DFT results

GFN1-xTB (tight binding) gives Si4Ge2CSn (P3m1) (P3m1 order with 23% unlike pairs) an energy measured from that of the P3m1 ordering with an unlike-pair fraction of 31% of -86.05 meV atom⁻¹.
r2SCAN+D3(BJ) predicts that Mo₂SSe₂Te (P3m1) (P3m1 order with 23% unlike pairs) has an energy measured from that of the P3m1 ordering with an unlike-pair fraction of 31% of -7.113 meV atom⁻¹.